DFT results

Si (Fd-3m) (under a constant hydrostatic pressure of 8 GPa, in shear on (111) along [11-2], other stresses relaxed, stress and strain counted from the hydrostatic state) was studied in DFT-PBEsol, where its true shear stress (at 21% shear strain) equals 5.21 GPa, its true shear stress (at 22.8% shear strain) equals 5.21 GPa, its true shear stress (at 24.5% shear strain) equals 5.21 GPa, its true shear stress (at 26.2% shear strain) equals 5.15 GPa and its true shear stress (at 28% shear strain) equals 4.95 GPa.

An ordered alloy formed by replacing 1 out of every 8 Al atoms with Cd in AlN (P63mc) (WZ structure, P3m1 Al7CdN8 cell, charge state q = 0, (10-10)[-12-10] shear loading, other σij = 0) was studied in DFT-PBEsol (remark: the magnetic moment jumps along the path), where its true shear stress (at 21% shear strain) equals 13.3 GPa, its true shear stress (at 22.3% shear strain) equals 13.4 GPa, its true shear stress (at 24.5% shear strain) equals 13.2 GPa and its true shear stress (at 28% shear strain) equals 10.3 GPa.